Computed values

Q: What does PBE0-D3(BJ)//ωB97X-D3(BJ) give for the gas-phase DEA channel GeCl(OH) + e⁻ → GeCl⁻ + OH (remark: not checked against measurements)?
A: The thermochemical threshold energy at 0 K is 3.01 eV.

Task: estimate the r²SCAN+rVV10 result for a single Ta adatom on bare TiN(111), ending in Ti (remark: this method missed its lab check on metal adatoms; the program warned about an electronic state; the slab's magnetism may be an artefact).
Answer: adsorption energy from the free atom (negative if bound) -6.215 eV

Q: What does RPBE//rev-vdW-DF2 give for SiH$_3$Cl* dissociation to SiH$_3$* and Cl* on NiSi(010) with mixed Ni/Si termination (indexed with b < a < c) (remark: not checked against measurements; a pose with a barely broken bond is lower)?
A: The reaction energy (each species adsorbed separately) is -0.48 eV.

Task: estimate the HSE06 result for Si on Sn's site in rutile SnO2 in P42/mnm (charge +1, spin 1/2, about C2v symmetry, nucleus: Sn with 6 O at 2.05 to 2.14 Å, 4.13 Å from the atom with the most spin, mean of 4 alike) (remark: the isotropic part lacks core polarization).
Answer: principal ¹¹⁹Sn hyperfine value (smallest in size) 6.64 MHz, principal ¹¹⁹Sn hyperfine value (middle in size) 7.57 MHz and principal ¹¹⁹Sn hyperfine value (largest in size) 8.10 MHz

Task: estimate the harmonic transition-state theory on RPBE//rev-vdW-DF2 result for the loss of one H atom from adsorbed CH$_3$C(CH$_2$)CH$_3$ to the Mo(321) surface, leaving CH$_3$C(CH$_2$)CH$_2$* and H*.
Answer: log10 of the forward rate constant in s⁻¹ (200 °C) 9.0, log10 of the forward rate constant in s⁻¹ (300 °C) 9.6, log10 of the forward rate constant in s⁻¹ (400 °C) 10.0, log10 of the backward rate constant in s⁻¹ (300 °C, per site at unit coverages) 2.2 and log10 of the reaction probability per collision from the gas (300 °C) -0.7

Q: What does rev-vdW-DF2 give for an adlayer of BH on Rh(211) (1.07 nm² cell)?
A: The mean formation energy per adsorbate (0.9 per nm², against BH3(g) and H2(g)) is -2.41 eV, the mean formation energy per adsorbate (3.7 per nm², against BH3(g) and H2(g)) is -2.30 eV, the mean formation energy per adsorbate (5.6 per nm², against BH3(g) and H2(g)) is -2.25 eV, the mean formation energy per adsorbate (11.2 per nm², against BH3(g) and H2(g)) is -2.04 eV, the mean formation energy per adsorbate (16.9 per nm², against BH3(g) and H2(g)) is -1.87 eV and the mean formation energy per adsorbate (18.7 per nm², against BH3(g) and H2(g)) is -1.79 eV.

Q: What does r²SCAN+rVV10 give for the reaction Sc-O + H2O → Sc-OH + H-O of one molecule with one Sc-O bond in glassy Sc$_2$O$_3$ (at one 2.31 Å bond picked as typical, with the attacked Sc bonded to 7 O, and the leaving O to 4 Sc at angles of 90°, 100° and 132° to the bond, in the product) (remark: a learned potential made the glass; other bonds change too)?
A: The Bader charge of the attacked Sc is 2.08 e, the Bader charge of the leaving O is -1.35 e, the Bader charge of the molecule's O is -1.32 e and the Bader charge of the transferred H is 0.61 e.

Q: What does LAK ΔSCF on r²SCAN geometries give for the nearest metal to an H on metal at an O vacancy holding one H (charge +1) in low-density non-crystalline InGaZnO$_4$ (mass density 4.75 g/cm³) (remark: not checked against measurements; a learned potential made the glass; without the cell's charged background, about 0.2 eV higher per unit of positive charge)?
A: The core-level Zn 2p binding-energy shift (relative to its element's mean in the defect-free film, mean over 4 sites where that is Zn) is 0.29 eV, the core-level Zn 2p binding-energy shift (relative to its element's mean in the defect-free film, lowest of 4 sites where that is Zn) is -0.03 eV and the core-level Zn 2p binding-energy shift (relative to its element's mean in the defect-free film, highest of 4 sites where that is Zn) is 0.61 eV.

Task: estimate the RPBE//rev-vdW-DF2 result for O loss from CH$_3$C(O)$_2$CHC(CH$_3$)O* to give acac* + O* on Ru(10$\bar{1}$5) (acac: acetylacetonate) (remark: not checked against measurements).
Answer: reaction energy (each species adsorbed separately) -1.57 eV

Q: What does r²SCAN on r²SCAN+rVV10 geometries give for an O atom (in C6O6W; bonded to C; 5.8 Å above the adsorbate-free surface's top heavy atom) of reacted W(CO)6 (turned into C6H2NO6W (with NH2 from the slab, on Si)) on β-Si$_3$N$_4$(0001) surface with 6.0 NH$_2$ and 6.0 NH groups per nm² (θ = 0.67 nm⁻²) (remark: other products may be lower)?
A: The Bader charge of O (ground state) is -1.16 e, the Bader charge of O (with the core hole, counting its charge) is -0.69 e and the adsorbate's gain of Bader electrons with the core hole (which overstates the charge transfer) is 0.14.

Q: What does transition-state theory on optB88-vdW//r²SCAN+rVV10 give for the reaction [C2H5O]* + Ru(tmm)(CO)3 → [C2H5O]Ru(tmm)(CO)2* + CO (Ru(tmm)(CO)3 = tricarbonyl(trimethylenemethane)ruthenium) at a full inhibitor layer of ethanol (bound by EtOH → C2H5O* + ½ H2; 4.2 per nm²) on clean Pt(111) (1.67 nm² periodic slab, gas held at 10 Pa) (remark: not checked against measurements; an unconfirmed saddle; the reference layer relaxed to a lower form; with estimated vibrations)?
A: The Arrhenius activation energy of the reaction from the adsorbed state (250 °C) is 1.52 eV, the log10 of the rate constant of the reaction from the adsorbed state in s⁻¹ (250 °C) is -2.8, the log10 of the reverse rate constant in s⁻¹ (250 °C) is 9.8 and the log10 of the reaction probability per collision (250 °C) is -15.9.

Task: estimate the HSE06 result for a freestanding hexagonal BN monolayer with one B atom replaced by Sn and one H atom adsorbed next to it (remark: such sites, shapes and spins missed their lab check).
Answer: distance from the Sn atom to its nearest neighbour, N (charge 0) 2.09 Å, Bader charge of the Sn atom (charge 0) 1.23 e, distance from the H atom to its nearest neighbour, N (charge 0) 1.01 Å, Bader charge of the H atom (charge 0) 0.45 e, net spin moment (charge -1) 1 μB and distance from the Sn atom to its nearest neighbour, N (charge -1) 2.18 Å

Q: What does r2SCAN give for the (20$\bar{2}$1) twin boundary of TaN in its WC-type structure (remark: not checked against measurements; a lower structure may exist)?
A: The work of separation to the crystal's plain, relaxed faces is 3.61 J/m².

Q: What does LAK on r²SCAN geometries give for an H atom (neighbours In at 1.95 Å (which has 6 O), In at 2.13 Å (5 O); nearest O at 2.51 and 2.93 Å) at an O vacancy holding two H (charge 0; as two H on metals; the missing O was bonded to 1 In and 2 Ga; nearest metals Ga at 1.9 Å, Ga at 2.0 Å, In at 2.2 Å, In at 3.2 Å and Ga at 3.2 Å) in a-InGaO (In:Ga = 1:1) (remark: such values missed their lab check, which had only other elements; a learned potential made the glass)?
A: The quadrupole coupling C_Q of ²H is 0.029 MHz and the field-gradient asymmetry η is 0.80.

Q: What does PBEsol give for P42/nmc tetragonal Hf$_{0.5}$Zr$_{0.5}$O$_2$, Mg on 3.12% of cation sites, compensating O vacancies on 1.56% of O sites (in-plane lattice fixed to the polar phase's (111) plane at +3% biaxial strain, most stable orientation of this phase, one Zr$_{16}$Hf$_{15}$MgO$_{63}$ special quasirandom structure) (remark: not checked against measurements; the tetragonal cell is distorted, and is tetragonal only on average)?
A: The mean optical permittivity is 5.21.

Q: What does PBEsol ΔSCF on r²SCAN+rVV10 geometries give for an O atom (in C2H7O2Si; bonded to O and Si) of the adsorbed product of the step O-SiMe2(NMe2)* + H2O2 → O-SiMe2(OOH)* + HNMe2 (earlier: SiMe2(NMe2)2 binds at O-H and loses NMe2 as HNMe2) on hydroxylated α-cristobalite SiO$_2$(101) (single silanols, 4.9 OH/nm²) (θ = 0.61 nm⁻²) (remark: its lab check passed, but had no case like this; the product may have lower forms; less sure, as electrons probably drifted into a level that the hole pulls down)?
A: The core-level O 1s binding energy (from the vacuum level of the adsorbate-free surface, calibrated to one measured line) is 538.86 eV and the core-level O 1s binding-energy shift (relative to the substrate's own line) is 0.92 eV.

Task: estimate the RPBE + transition-state theory with r²SCAN vibrations result for the Ti vacancy on Si-terminated C54 TiSi2(111) (ideal cut, with a the shortest axis and c the longest) (remark: the same calculation in r2SCAN missed its lab check on pure metals' adatoms; a lower path may exist; another, rearranged cut of this plane is lower).
Answer: log10 of the defect's own diffusion coefficient in cm²/s at 300 °C (along [-110]) -22.6, log10 of the surface mass-transport diffusivity δD in cm³/s at 100 °C (along [-110], stoichiometric crystal) -55.1, log10 of the surface mass-transport diffusivity δD in cm³/s at 300 °C (along [-110], stoichiometric crystal) -38.2 and log10 of the surface mass-transport diffusivity δD in cm³/s at 400 °C (along [-110], stoichiometric crystal) -33.5

Q: What does HSE06+rVV10 on r²SCAN+rVV10 geometries give for free-standing monolayer 1T-HfS2 with one S vacancy in the upper face (periodic boundary conditions, 47-atom sheet)?
A: The highest filled level relative to the vacuum (upper face) is -5.17 eV and the lowest empty level relative to the vacuum (upper face) is -4.81 eV.

Task: estimate the r2SCAN result for F on O's site in amorphous In-Ga-Zn oxide (In:Ga:Zn = 2:1:1) (at an O site originally bonded to Ga at 1.83 Å, Ga at 1.84 Å, Zn at 2.03 Å, Fermi level at the conduction band minimum, against ½F2 and ½O2) (remark: a learned potential made the glass; not checked against measurements; one site in one model).
Answer: formation energy (charge +1) -1.22 eV

Q: What does RPBE give for pseudomorphic Zr on Ti(0001) (remark: the same calculation in r2SCAN+rVV10 missed its lab check on wetting; the slab's magnetism may be an artefact)?
A: The energy per atom to add monolayer 1 from the unstrained bulk metal (negative if it wets) is 0.13 eV, the energy per atom to add monolayer 2 from the unstrained bulk metal is 0.15 eV, the energy per atom to add monolayer 3 from the unstrained bulk metal is 0.15 eV, the change in surface energy from the first monolayer, against the bulk metal is 0.27 J/m², the binding energy per atom of the first monolayer against free atoms (positive if bound) is 5.53 eV and the energy per atom to bury the first monolayer under the substrate's top layer is 0.20 eV.

Task: estimate the detailed balance with unit sticking on rev-vdW-DF2 result for Ni(iPr-dad)2 adsorbed on Al/Ni-terminated NiAl(110) (iPr-dad: 1,4-diisopropyl-1,4-diazabutadiene) (remark: this method missed its lab check on binding energies).
Answer: log10 of the desorption rate constant in s⁻¹ (200 °C) 6.7, log10 of the desorption rate constant in s⁻¹ (300 °C) 8.8 and log10 of the desorption rate constant in s⁻¹ (400 °C) 10.1

Q: What does HSE06 give for a regular Ga atom (as a self-trapping site) near the interface of amorphous HfO2 on amorphous InGaZnO4 (at a depth of 6.4 Å in amorphous InGaZnO$_4$ from interface 1, 4-fold coordinated by O) (remark: one site in one model; shallow levels aren't counted)?
A: The stable charge across the gap of amorphous InGaZnO4 is 0.00 e.

Q: What does r²SCAN+rVV10 give for tetragonal (P42/nmc) ZrO2 with Si on 12.5% of the cation sites, with the dopants clustered on neighbouring sites (stress-free, Zr28Si4O64 cell) (remark: the tetragonal cell is distorted, and is tetragonal only on average)?
A: The mean Born effective charge of Si is 4.03 e, the mean Born effective charge of Zr is 5.36 e and the mean Born effective charge of O is -2.60 e.

Q: What does DD-r²SCAN give for a Si vacancy in 4H-SiC (at the k site of Si, total magnetic moment 2 μ_B for q = -2 and 1 μ_B for q = -3) (remark: such values missed their lab check)?
A: The emission width at 0 K (hole capture at charge -3) is 0.39 eV.